{"formula": "(101) surface of α-cristobalite SiO2 with 4.9 Q³ silanols/nm²", "case": "band of the Si-O stretch of OH bonded to Si (mixed with the motion of the slab's own bonds; the lower in wavenumber of 2 such; 3 modes per cell) at the reacting site after the step O-SiMe3* + MoO2Cl2 → O-MoO2Cl* + SiMe3Cl (earlier: SiMe3(NMe2) binds at O-H and loses NMe2 as HNMe2), 1.6 nm² surface cell", "xc": "PBEsol", "remark": "not checked against measurements; the product may have lower forms", "infrared intensity (per cell, field normal to the surface) [km/mol]": 180}
{"formula": "clean Si0.25Ge0.75(001)(2×1)", "case": "band of the Si-H stretch of SiH bonded to two Ge and Si (one mode per cell) at the reacting site after the step PH3(g) → PH2* + H* (at the two atoms of one dimer (bare Si and bare Si)), 2.5 nm² surface cell", "xc": "r²SCAN+rVV10", "remark": "the product may have lower forms", "harmonic wavenumber [cm-1]": 2161, "anharmonic wavenumber (Morse estimate) [cm-1]": 2081, "harmonic wavenumber with D in place of H [cm-1]": 1555}
{"formula": "gaseous LaH(OEt)2⁺", "case": "doublet, rearranged, cation of: diethoxohydridolanthanum", "xc": "ωB97X-D3(BJ)", "zero-point energy [eV]": 4.143}
{"formula": "amorphous In-Ga-Zn oxide (In:Ga:Zn = 10:1:1)", "case": "O atom (bonded to 3 In at 2.09 to 2.18 Å), defect-free, quenched sample 6", "xc": "r²SCAN with semicore states", "remark": "such values missed their lab check; a learned potential made the glass", "quadrupole coupling C_Q of ¹⁷O [MHz]": 2.50}
{"formula": "(Mg, Ge) co-doped layered hexagonal AlN with 16.7% Mg and 16.7% Ge on the cation sites, layers held flat", "case": "fully relaxed Al32Mg8Ge8N48 supercell, one special quasi-random structure", "xc": "HSE06 on r²SCAN+rVV10 geometries", "remark": "not checked against measurements", "highest filled level relative to the wurtzite phase's (aligned at the anions) [eV]": 0.41, "lowest empty level relative to the wurtzite phase's (aligned at the anions) [eV]": -0.08}
{"formula": "Si–O bond cleavage in Si(OH)F2-OSiH3 (a cluster model of SiO2) by HF2⁻ in aqueous solution", "case": "microsolvated by 6 extra waters, 1 mol/L etchant, associative route", "xc": "ωB97M-V/SMD//B3LYP-D4", "remark": "this method missed its lab check; the change with temperature is unreliable", "Gibbs energy barrier at 80 °C (largest rise from the reactants or any minimum reached first) [kJ/mol]": 39.8}
{"formula": "MoP", "sg": "P-6m2", "case": "Cr migration by the vacancy mechanism, on Mo's site, paired with a vacancy of Mo, rich limits set by the pure elements or spontaneous vacancies, ignoring other compounds", "xc": "r2SCAN", "remark": "this method missed its lab check; diffusion in real samples may be far faster", "activation energy of diffusion with equilibrium vacancies (Mo-rich) [eV]": 6.18, "activation energy of diffusion with equilibrium vacancies (P-rich) [eV]": 4.77}
{"formula": "an extra Ta atom in amorphous SiO2", "case": "charge 0, mean over cells' lowest sites", "xc": "r2SCAN", "remark": "not checked against measurements; a learned potential made the glass", "solution energy (against bulk Ta) [eV]": 3.53, "solution energy (against a free Ta atom) [eV]": -4.39}
{"formula": "gaseous ScCl3(NHMe2)", "case": "name: trichloro(dimethylamine)scandium", "xc": "binary-encounter-Bethe (BEB) theory on G0W0 levels//ωB97X-D3(BJ)", "remark": "not checked against measurements", "total electron-impact ionization cross section at 100 eV [Å²]": 21.4, "total electron-impact ionization cross section at 200 eV [Å²]": 16.7, "total electron-impact ionization cross section at 500 eV [Å²]": 9.69, "total electron-impact ionization cross section at 1000 eV [Å²]": 5.84}
{"formula": "4H-SiC", "sg": "P63mc", "case": "Cl on C's site next to vanadium (V, which isn't a vacancy) on Si's site, 4H polytype, charge -1, spin 3/2, on the hexagonal site of C and the hexagonal site of Si, about Cs symmetry, nucleus: Cl with 2 Si at 2.19 to 2.20 Å and 1 V at 2.34 Å, part of the defect, 2.34 Å from the atom with the most spin", "xc": "r²SCAN on HSE06 geometries", "remark": "the isotropic part lacks core polarization; in a test radical the isotropic part was over 25% off the all-electron value", "isotropic ³⁵Cl hyperfine coupling a [MHz]": 6.53, "axial ³⁵Cl hyperfine coupling b (A∥ = a + 2b) [MHz]": 0.88}
{"formula": "polar Pca2₁ ZrO2 with cation-site fractions of 3.12% Ba and 6.25% Ta", "case": "cell relaxed to zero stress, single Zr29Ta2BaO64 SQS, all units switched together through Pbcm, oxygen penetrating the cation planes", "xc": "r2SCAN", "remark": "not checked against measurements", "switching barrier [meV per formula unit]": 127.9, "energy of the reversed state relative to the start, with the dopants left in place [meV per formula unit]": -0.2, "spontaneous polarization (half the charge switched along c) [μC/cm²]": 67.8}
{"formula": "zb-GaN:Li,Ti with Li on 2.08% and Ti on 4.17% of cation sites", "case": "fully relaxed Ga45Ti2LiN48 supercell, one special quasi-random structure", "xc": "r²SCAN+rVV10", "remark": "not checked against measurements", "lattice constant a [Å]": 4.495}
{"formula": "gaseous ZrCp(NMe2)3", "case": "name: (cyclopentadienyl)tris(dimethylamido)zirconium", "xc": "G0W0@ωB97X-D3(BJ)//ωB97X-D3(BJ)", "remark": "not checked against measurements", "binding energy of occupied level 13 (counted from the highest, with levels of like energy grouped) [eV]": 15.0, "binding energy of occupied level 14 (counted from the highest, with levels of like energy grouped) [eV]": 15.3, "binding energy of occupied level 15 (counted from the highest, with levels of like energy grouped) [eV]": 15.6, "binding energy of occupied level 16 (counted from the highest, with levels of like energy grouped) [eV]": 17.4, "binding energy of occupied level 17 (counted from the highest, with levels of like energy grouped) [eV]": 17.9, "binding energy of occupied level 18 (counted from the highest, with levels of like energy grouped) [eV]": 19.4}
{"formula": "α-Al2O3", "sg": "R-3c", "case": "Cr on Al's site, charge -2, spin 5/2, about C3 symmetry, nucleus: Cr with 3 O at 2.01 Å, part of the defect and with the most spin", "xc": "PBEsol on HSE06 geometries", "remark": "transition-metal guests' couplings missed their lab check; the orbital term is left out, and may be large", "isotropic ⁵³Cr hyperfine coupling a [MHz]": 10.8, "axial ⁵³Cr hyperfine coupling b (A∥ = a + 2b) [MHz]": 0.91}
{"formula": "CH3–Si(111) with 100% coverage of the atop sites", "case": "F atom (in CF2; bonded to C; one of 2 alike) of reacted CF2 (turned into C2H3F2 (with CH3 from the slab, on Si)), surface coverage 0.87 nm⁻²", "xc": "r²SCAN+rVV10", "remark": "other products may be lower", "bond length F-C [Å]": 1.39, "height above the adsorbate-free surface's top heavy atom [Å]": 0.4}
{"formula": "a-InGaZnO (In:Ga:Zn = 2:1:1)", "case": "O atom (bonded to 1 In and 2 Ga; 1.94 Å from the defect) at interstitial H (charge -1; as a hydroxyl; nearest metals Zn at 2.6 Å, Ga at 2.7 Å, In at 2.7 Å, In at 2.7 Å and Zn at 3.1 Å)", "xc": "HSE06 on r²SCAN geometries", "remark": "such values missed their lab check; a learned potential made the glass; it may ionize in a larger cell; metals trap two of the electrons, and in HSE06 such forms are almost never as stable as charge +1", "quadrupole coupling C_Q of ¹⁷O [MHz]": 5.37}
{"formula": "Aurivillius-phase SBT", "sg": "Cmc2_1, No. 36", "case": "Pt incorporated on the Ta sublattice (Pt_Ta)", "xc": "r2SCAN", "Bader charge of the Pt atom (defect charge +5) [e]": 2.10, "Bader charge of the Pt atom (defect charge +4) [e]": 2.12, "Bader charge of the Pt atom (defect charge +1) [e]": 2.01, "Bader charge of the Pt atom (defect charge 0) [e]": 1.87, "Bader charge of the Pt atom (defect charge -1) [e]": 1.71, "Bader charge of the Pt atom (defect charge -3) [e]": 1.03}
{"formula": "adsorbed Mn monomer on Pt(111) stretched biaxially by 1.5%", "xc": "RPBE", "remark": "the same calculation in r2SCAN+rVV10 missed its lab check on metal adatoms; the program warned about an electronic state", "adsorption energy from the free atom (negative if bound) [eV]": -3.580}
{"formula": "W(110) with one threefold-site O atom per two top-layer W atoms (2×1 periodicity)", "case": "O atom (bonded to 3 W of the surface; one of 2 alike) of reacted RuO4 (split into O2Ru (on W) and 2 × O (on W)), surface coverage 0.88 nm⁻²", "xc": "r²SCAN ΔSCF on r²SCAN+rVV10 geometries", "remark": "its lab check passed, but had no case like this; other products may be lower", "core-level O 1s binding energy (from the Fermi level, calibrated to one measured line) [eV]": 530.18}
{"formula": "Ru(0001) with a (2×2) O adlayer at quarter-monolayer coverage in hcp hollows", "case": "band of the umbrella of CH3 bonded to N (mixed with the antisymmetric deformation of CH3 bonded to N; one mode per cell) at the reacting site after the step SiMe3(NMe2) → SiMe3* + NMe2*, 1.0 nm² surface cell", "xc": "r²SCAN+rVV10", "remark": "not checked against measurements; the product may have lower forms", "infrared intensity (per cell, field normal to the surface) [km/mol]": 0.4}
{"formula": "EI fragmentation Fe(CO)4(N2) + e⁻ → [CO]⁺ + Fe(CO)3(N2) + 2e⁻ (gas phase)", "xc": "B2GP-PLYP-D3(BJ)//ωB97X-D3(BJ)", "remark": "this method's mean absolute error is over its lab check's limit; the double hybrid and the other functionals disagree; spin-contaminated", "thermochemical threshold energy at 0 K [eV]": 17.27}
{"formula": "a-Ta2O5 functionalized with OH at 4.7 groups/nm²", "case": "C atom (in C8H20N2OTa; bonded to N and 3 C) of the adsorbed product of the step O-Ta(NtBu)(NEt2)2* + H2O → O-Ta(NtBu)(NEt2)(OH)* + HNEt2 (earlier: Ta(NtBu)(NEt2)3 binds at O-H and loses NEt2 as HNEt2), surface coverage 0.79 nm⁻²", "xc": "PBEsol ΔSCF on r²SCAN+rVV10 geometries", "remark": "not checked against measurements; one small patch, and a learned potential made the glass; the surface is metastable, as it has a lower form; the product may have lower forms", "core-level C 1s binding-energy shift (relative to C bonded to N and 3 C in gaseous Ta(NtBu)(NEt2)3) [eV]": -0.50}
{"formula": "reaction Ti(C6H6)* → Ti* + C6H6* on Si/Ti-terminated C54-TiSi2(131) (axes a < b < c)", "xc": "optB88-vdW//rev-vdW-DF2", "remark": "the same calculation in rev-vdW-DF2 missed its lab check; a much lower path may exist; only an estimate, as no saddle converged", "activation barrier from the adsorbed reactant [eV]": 1.57}
{"formula": "hexagonal lanthana", "case": "Al incorporated on the La sublattice complexed with a vacant O site (Al_La–Va_O), charge +2, on the O site with 6 La at 2.73 Å and the O site with 4 La at 2.37 to 2.45 Å, atom: O with 1 Al at 1.80 Å and 3 La at 2.45 to 3.00 Å, 1.8 Å from the defect", "xc": "r²SCAN ΔSCF", "remark": "such values missed their lab check", "core-level O 1s binding-energy shift (relative to the same site in the perfect crystal) [eV]": 0.53, "core-level O 1s binding-energy shift (relative to the mean over O's sites in the perfect crystal) [eV]": 0.66, "initial-state part of the O 1s shift (relative to the same site in the perfect crystal) [eV]": 0.27, "final-state (screening) part of the O 1s shift (relative to the same site in the perfect crystal) [eV]": 0.26}